DFT results

crystal & symmetry & system & functional & result & measured \\
\hline
tetragonal CoThSi & P4/nmm, No. 129 & - & DFT-r2SCAN & average volume per atom 19.1 Å³ per atom & - \\
SrZn2P2 & P-3m1 & - & DFT-r2SCAN & calculated density 4.55 g/cm^3; E$_{compound}$ − E$_{competing}$ phases -98 meV atom⁻¹; E$_{coh}$ 3.14 eV/atom & - \\
orthorhombic BiPbO$_{2}$Cl & Cmcm, No. 63 & - & r2SCAN+rVV10 & net magnetization 0.00 μ_B/atom & - \\
rhombohedral BaBr$_{2}$ (barium dibromide) & R3m, No. 160 & - & DFT-r2SCAN & computed smallest valence-to-conduction band separation at the same k-point 4.14 eV & - \\
HgAsO3 & P-31m & - & HSE06+D3 & average volume per atom 15.3 Å³ per atom & - \\
TaH2 & Fm-3m & at: L & PBEsol, harmonic & lowest zone-centre optic phonon wavenumber calculated with PBEsol (negative when imaginary) 1120 cm^-1; PBEsol wavenumber of the highest mode at q = 0 with no LO-TO correction 1318 cm^-1; PBEsol frequency of the softest cell-doubling mode (negative values denote imaginary modes) 93 cm^-1; largest imaginary phonon frequency from PBEsol (shown as negative, 0 if none) 0 cm^-1; maximum phonon frequency (PBEsol) 1434 cm^-1; centroid of the PBEsol phonon density of states 890 cm^-1 & - \\
monoclinic NaNH$_{2}$ (sodium azanide) & C2/m, No. 12 & - & r2SCAN+rVV10 & computed smallest valence-to-conduction band separation at the same k-point 2.98 eV & - \\
CaF2 & Pnma & compare: structure & LDA against the same structure & total energy in the local density approximation minus that of the lower structure in the attempt's report 31 meV atom⁻¹ & - \\
MgReN3 & Cc & - & DFT-r2SCAN & ΔH$_{f}$ -0.34 eV/atom & - \\
cubic BaTiO$_{3}$ (barium metatitanate) & I$\bar{4}$3m, No. 217 & - & r2SCAN, of the electrons alone, at long wavelengths & real part of the refractive index 2.322; birefringence Δn 0.000 & BaTiO3 (P4mm): refractive index = 2.365 (at 546 nm), size of the birefringence = 0.056 (single crystal, at 546 nm, 298 K) \\
Pb2InSbO6 & R3 & - & DD-r2SCANH with spin-orbit coupling & computed band gap 3.54 eV & - \\
orthorhombic Cs$_{3}$AsO$_{4}$ (caesium arsenate) & Imm2, No. 44 & - & DFT-r2SCAN & high-frequency dielectric constant ε$_{∞}$ 2.77; frequency of the softest optical mode at the Brillouin-zone center 47 cm^-1; top of the phonon spectrum at Γ with the LO–TO correction applied 825 cm^-1 & - \\